DFT results

[TASK on r2SCAN geometries] SiGe (F-43m) at a substitutional N doping level of 2.2×10²⁰ cm⁻³ (Si-site dopant fraction x = 0.926%), chemically ordered alloy, periodic neutral impurities, r2SCAN lattice of the undoped host, spin-orbit coupling neglected (remark: not checked against measurements): VBM energy of the doped crystal relative to the pristine VBM, after alignment at the host cores = -0.018 eV, spectral weight retained by the valence band edge = 98 %, N character of the VBM = 0.6 %, difference in valence band edge energy between spin channels (minority minus majority) = 0.005 eV, host-core-aligned shift of the conduction band minimum (CBM) with doping = 0.012 eV, retained spectral weight at the conduction band minimum (CBM) = 94 %
[HSE06 on r2SCAN geometries] Si3Ge:N (P-4m2, 12.5% of Ge sites, [N] = 1.5×10²¹ cm⁻³), ordered alloy, periodic array of neutral dopants, at the undoped r2SCAN lattice, site symmetry m, no spin-orbit coupling (remark: not checked against measurements; another form is close in energy, and other methods may prefer it): VBM energy of the doped crystal relative to the pristine VBM, after alignment at the host cores = -0.082 eV, spectral weight retained by the valence band edge = 79 %, N character of the VBM = 3.1 %, difference in valence band edge energy between spin channels (minority minus majority) = -0.031 eV